Calculated properties

AMSET without the carriers' screening of phonons (r2SCAN's bands fitted to HSE06's, with spin-orbit coupling) run on CdSbP (space group P41212), temperature: 600, bands: hse06, carriers: electrons, doping: 19 finished: AMSET thermopower at n = 10¹⁹ cm⁻³ and T = 600 K = -438 μV K⁻¹, maximum n-type power factor at 600 K (AMSET) = 40.6 μW/(cm K²), peak n-type thermoelectric power factor S²σ at 600 K along the most favorable axis, from AMSET = 57.1 μW/(cm K²), thermoelectric power factor (PF) anisotropy ratio, best/worst axis, with electron doping optimised for the best axis (AMSET, T = 600 K) = 6.9, zT_max (n-type, 600 K, assumed κ_lat) = 1.05
HSE06 with spin-orbit coupling where it matters run on 2H-SnS2 (space group P-3m1, #164) finished: CBM effective mass = 0.46 mₑ
TASK run on La2TiTaO3N3 (space group Pc, #7) finished: excess of the minimum direct energy gap over Eg (DFT, TASK functional) = 0.03 eV
r2SCAN+rVV10 run on SrTb2S4 (space group Pnma, #62) finished: E_form = -2.48 eV atom⁻¹
DFT (r2SCAN) run on La5Sb3 (space group P63/mcm) finished: density = 6.63 g/cm^3, energy above the lowest-energy combination of other phases = 15 meV atom⁻¹, E_coh per atom = 4.59 eV atom⁻¹, density of states at the Fermi level = 0.80 per eV per atom
r2SCAN+DMFT at 600 K with no U on the anions, paramagnetic, at long wavelengths run on PbNiMn2O6 (space group R-3, #148), double counting: following, bands: r2scan, kelvin: 600, wavelength: 633 finished: long-wavelength refractive index from DMFT = 2.42
r2SCAN, for the best-conducting or the mean polarisation run on Cs2Hg15Cd2 (space group R-3m) (remark: above a zero of ε1 at 0.32 eV that is too damped to count) finished: Epl of the lowest plasmon mode (best-conducting or average polarization) = 6.30 eV
hybrid DFT (HSE06) run on Bi2Nb3Te5 (space group R3m, #160) finished: computed Eg^dir = 1.14 eV
a fit to the RPA's screening (on r2SCAN's bands) run on Sr3PbS4 (space group I4/mmm, #139) finished: inverse screening length μ = 1.22 Å⁻¹
DFT (r2SCAN) run on YbRuSi3 (space group I4mm, #107) finished: B0 = 120 GPa
DFT (r2SCAN) run on BaPbV2O7 (space group Pc, #7) finished: high-frequency dielectric constant ε∞ (r2SCAN) = 4.06
DFT (r2SCAN) run on Ti8Ta5N15 (space group P-1, #2) finished: B0 = 285 GPa
DFT (r2SCAN) run on Sc6HfTa2C6N3 (space group P-31m, #162) finished: magnetic moment = 0.00 μB/atom
DFT (r2SCAN) run on Lu5Pb3Ge (space group C2/m) finished: E_form = -0.66 eV atom⁻¹
a learned potential, harmonic, on a structure that the potential relaxed and DFT didn't run on LaTiTaO6 (space group P312, #149) finished: MLIP-predicted lowest ω_opt(Γ) (< 0 if imaginary) = -32 cm^-1, ω_max(Γ) (MLIP, no LO-TO splitting) = 767 cm^-1, MLIP-predicted frequency of the softest cell-doubling mode (negative for an unstable mode) = -11 cm^-1, MLIP minimum phonon frequency ω_min (negative if imaginary, otherwise 0) = -32 cm^-1, highest phonon wavenumber calculated with a machine-learning force field = 780 cm^-1
r2SCAN, for the best-conducting or the mean polarisation run on Cu6ZnGe2 (space group P-62m, #189) finished: Epl of the lowest plasmon mode (best-conducting or average polarization) = 14.64 eV
Boltzmann equation in r2SCAN run on trigonal YOF, temperature: 300, grain: 20 finished: average lattice thermal conductivity at 300 K from the Boltzmann transport equation with r2SCAN = 7.60 W/mK, minimum principal component of κph(300 K) from the BTE at the r²SCAN level = 5.86 W/mK, κL anisotropy (max/min) at 300 K from the r²SCAN phonon BTE = 1.45, r2SCAN Boltzmann-equation mean phonon linewidth relative to frequency at 300 K = 2.60 %, wave-like tunneling fraction of the lattice thermal conductivity at 300 K from the Boltzmann transport equation with r2SCAN = 5.00 %, average lattice thermal conductivity at 300 K for a grain size of 20 nm (r2SCAN) = 3.9 W/mK
phonons alone in r2SCAN, at 300 K run on Mg2BeB3CN (space group P3m1, #156), spin-orbit: if heavy finished: intrinsic (phonon-limited) resistivity ρ at 300 K = 38.21 micro-ohm cm, r2SCAN electron mean free path at 300 K, including any spin-orbit correction = 8.7 nm
DFT (r2SCAN) run on Al3BS6(1 0 0) surface (space group Pmn2_1, #31) finished: surface energy per unit area = 0.44 J/m2
hybrid DFT (HSE06) run on α-CF4 (space group C2/c) finished: computed band gap Eg = 11.73 eV
r2SCAN+rVV10 run on LaAcO2Te (space group Pmmn, #59) finished: V/N = 23.2 Å³ per atom
hybrid DFT (HSE06) run on Bi6IrO12 (space group R-3, #148) finished: computed Eg^dir = 1.57 eV
hybrid DFT (HSE06) run on MgBeMn2Ga3AlMo3O16 (space group P3m1) finished: computed band gap Eg = 2.35 eV
DFT (r2SCAN) run on LaBeSbO5 (space group C2/c) finished: density = 5.97 g/cm^3, energy above the lowest-energy combination of other phases = 53 meV atom⁻¹, E_coh per atom = 5.69 eV atom⁻¹
DD-r2SCANH with spin-orbit coupling run on LaNiSbO6 (space group P312) finished: computed band gap Eg = 3.59 eV
phonons alone in r2SCAN, at 300 K run on LiCa2Mg3 (space group R-3m) finished: r2SCAN electron mean free path at 300 K, including any spin-orbit correction = 15.4 nm, intrinsic (phonon-limited) resistivity ρe-ph at T = 300 K (r²SCAN plus SOC correction, if any) = 9.29 micro-ohm cm
r2SCAN, harmonic run on ZnAl4ON4 (space group R3m, #160) finished: min ω_opt(Γ) (r2SCAN, < 0 if imaginary) = 95 cm^-1, highest zone-centre mode frequency from r²SCAN, neglecting LO–TO splitting = 856 cm^-1, lowest wavenumber of the cell-doubling phonons calculated with r2SCAN (negative if imaginary) = 56 cm^-1, largest-magnitude imaginary frequency in the r2SCAN phonon spectrum (shown as negative, 0 if none) = 0 cm^-1, highest r2SCAN phonon frequency = 883 cm^-1, mean vibrational frequency from the r²SCAN functional = 490 cm^-1
DFT (r2SCAN) run on Ti4TaN4(0 0 1) surface (space group I4/m, #87) finished: work function Φ = 2.93 eV
DFT (r2SCAN) run on Nb2MoO8 (space group P2_1/c, #14) finished: high-frequency dielectric constant ε∞ (r2SCAN) = 7.47
G0W0@r2SCAN run on ScSiS3 (space group P-31m, #162) finished: hole complexity factor (G0W0) = 3.4, G₀W₀ quasiparticle hole mass in the direction of smallest mass = 1.21 mₑ, G₀W₀ quasiparticle hole mass in the direction of largest mass = 2.95 mₑ, assured hole complexity factor (G0W0) = 3.4, assured G0W0 hole DOS effective mass = 4.51 mₑ
DFT (r2SCAN) run on Re3C (space group R-3c) finished: B0 = 391 GPa
hybrid DFT (HSE06) run on BeSiN2 (space group Pmc2_1, #26), temperature: 300 finished: c-axis κl at T = 300 K obtained by solving the BTE at the HSE06 level = 179.99 W/mK